We ran r2SCAN on orthorhombic PbHfS3 (space group Pnma) and found that its average Bader volume of Pb is 25.5 Å3, its average Bader volume of Hf is 12.3 Å3 and its average Bader volume of S is 27.9 Å3.
We ran r2SCAN on cubic NbFe (space group Pm-3m) and found that its average Bader volume of Nb is 14.7 Å3 and its average Bader volume of Fe is 14.5 Å3.
We ran r2SCAN on hexagonal HfZr6Bi2 (space group P-62m) and found that its average Bader volume of Hf is 28.1 Å3, its average Bader volume of Zr is 19.8 Å3 and its average Bader volume of Bi is 33.9 Å3.
We ran r2SCAN on orthorhombic Rb2Ni2PdS4 (space group Fmmm) and found that its average Bader volume of Rb is 27.6 Å3, its average Bader volume of Ni is 13.6 Å3, its average Bader volume of Pd is 19.6 Å3 and its average Bader volume of S is 26.6 Å3.
When tetragonal Cs2AgAuH6 (space group I4/mmm) is calculated with r2SCAN, the average Bader volume of Cs is 37.3 Å3, the average Bader volume of Ag is 28.7 Å3, the average Bader volume of Au is 26.8 Å3 and the average Bader volume of H is 9.7 Å3.
We ran r2SCAN on orthorhombic Na3IO4 (space group Pmn2_1) and found that its average Bader volume of Na is 8.3 Å3, its average Bader volume of I is 16.5 Å3 and its average Bader volume of O is 16.7 Å3.
When tetragonal BaPd2InGe (space group P4/nmm) is calculated with r2SCAN, the average Bader volume of Ba is 25.2 Å3, the average Bader volume of Pd is 22.8 Å3, the average Bader volume of In is 22.8 Å3 and the average Bader volume of Ge is 19.3 Å3.
When monoclinic Ba2Sr2Ca5 (space group C2/m) is calculated with r2SCAN, the average Bader volume of Ba is 50.9 Å3, the average Bader volume of Sr is 40.4 Å3 and the average Bader volume of Ca is 55.4 Å3.
We ran r²SCAN+rVV10 on triclinic C8H4O8Pb2 (space group P-1) and found that its average Bader volume of Pb is 21.5 Å3, its average Bader volume of H is 5.8 Å3, its average Bader volume of C is 6.0 Å3 and its average Bader volume of O is 15.1 Å3.
We ran r2SCAN on tetragonal Sr2PtCu3Ga4 (space group P-4m2) and found that its average Bader volume of Sr is 18.2 Å3, its average Bader volume of Pt is 25.1 Å3, its average Bader volume of Cu is 17.9 Å3 and its average Bader volume of Ga is 18.6 Å3.
We ran r2SCAN on orthorhombic KNaMnH9 (space group Pnma) and found that its average Bader volume of K is 20.4 Å3, its average Bader volume of Na is 9.2 Å3, its average Bader volume of Mn is 8.5 Å3 and its average Bader volume of H is 8.1 Å3.
When tetragonal Ba2PdPt3Ge4 (space group P-4m2) is calculated with r2SCAN, the average Bader volume of Ba is 23.6 Å3, the average Bader volume of Pd is 20.2 Å3, the average Bader volume of Pt is 24.3 Å3 and the average Bader volume of Ge is 17.2 Å3.
When tetragonal Cu2BeSiTe4 (space group I-42m) is calculated with r²SCAN+rVV10, the average Bader volume of Cu is 16.3 Å3, the average Bader volume of Be is 3.3 Å3, the average Bader volume of Si is 17.4 Å3 and the average Bader volume of Te is 36.2 Å3.
We ran r2SCAN on tetragonal PrRhIn5 (space group P4/mmm) and found that its average Bader volume of Pr is 21.8 Å3, its average Bader volume of Rh is 21.7 Å3 and its average Bader volume of In is 24.5 Å3.
We ran r2SCAN on monoclinic CaAu6In5 (space group C2/m) and found that its average Bader volume of Ca is 14.4 Å3, its average Bader volume of Au is 26.5 Å3 and its average Bader volume of In is 19.1 Å3.
When tetragonal ordered Zr0.5Ti1.5Fe (space group P4/mmm) is calculated with r2SCAN, the average Bader volume of Zr is 21.9 Å3, the average Bader volume of Ti is 11.9 Å3 and the average Bader volume of Fe is 17.8 Å3.